Calculated properties

HSE06 + SOC predicts that the junction between AlGaAs (Al content 68.75%) and Ge, (110) orientation, at the in-plane lattice constant of GaAs has a valence band discontinuity ΔE<sub>v</sub> (positive if higher in the first layer) of -1.04 eV, a calculated band gap of the first layer of 1.95 eV and a calculated band gap of the second layer of 0.711 eV.